{"compound": "Ag1 Cu2 I4", "space_group": "P-42m, no. 111", "system": "+2.4% biaxial strain in the (001) plane, other dimensions held", "method": "GGA-PBEsol", "remark": "without LO-TO splitting", "highest optical phonon frequency at Γ [cm^-1]": 156}
{"compound": "As1 Ba4 Bi1 Mg2 Sb2", "space_group": "Pm, no. 6", "method": "LDA", "computed bandgap energy [eV]": 0.5}